Simulation summary

When the bond-breaking step that turns adsorbed PF2 into adsorbed PF plus fluorine adatom on Ni/Si-terminated NiSi(111) is calculated with harmonic transition-state theory on r2SCAN+rVV10//rev-vdW-DF2 (remark: the same calculation in rev-vdW-DF2 missed its lab check on barriers; the surface itself rearranges), the log10(k1/s⁻¹), forward step, T = 200 °C is 8.4, the log10(k1/s⁻¹), forward step, T = 300 °C is 9.1, the log10(k1/s⁻¹), forward step, T = 400 °C is 9.6 and the log10 of the backward rate constant in site⁻¹ s⁻¹ at 300 °C and unit coverages is -4.8. When the elementary step Mo(CO)6* → Mo(CO)5* + CO* on Mo(110) in the presence of 9.1 preadsorbed CO per nm² (cell cross-section 1.75 nm^2) is calculated with harmonic transition-state theory on optB88-vdW//rev-vdW-DF2 (remark: the same calculation in rev-vdW-DF2 missed its lab check on clean surfaces' barriers; may be too fast, as any rise to the separated fragments isn't counted), the log10(k1/s⁻¹), forward step, T = 200 °C is 6.8, the log10(k1/s⁻¹), forward step, T = 300 °C is 7.9, the log10(k1/s⁻¹), forward step, T = 400 °C is 8.7 and the common logarithm of the reaction probability per surface collision from the gas phase at 300 °C, layer blocking not included is 0.0. When the reaction BC* → B* + C* on Ni-terminated δ-Ni2Si(100) (axes b < a < c) is calculated with harmonic transition-state theory on r2SCAN+rVV10//rev-vdW-DF2 (remark: the same calculation in rev-vdW-DF2 missed its lab check on barriers), the log10(k1/s⁻¹), forward step, T = 200 °C is -2.4, the log10(k1/s⁻¹), forward step, T = 300 °C is 0.3, the log10(k1/s⁻¹), forward step, T = 400 °C is 2.2 and the log10 of the backward rate constant in site⁻¹ s⁻¹ at 300 °C and unit coverages is 5.0. We ran harmonic transition-state theory on optB88-vdW//rev-vdW-DF2 on the elementary step BH2Cl* + * → BHCl* + H* on Ni(111) (remark: the same calculation in rev-vdW-DF2 missed its lab check on barriers) and found that its log10(k1/s⁻¹), forward step, T = 200 °C is 12.2, its log10(k1/s⁻¹), forward step, T = 300 °C is 12.5, its log10(k1/s⁻¹), forward step, T = 400 °C is 12.7, its log10 of the backward rate constant in site⁻¹ s⁻¹ at 300 °C and unit coverages is 9.3 and its log10 of the reaction probability per gas-surface collision at 300 °C is 0.0.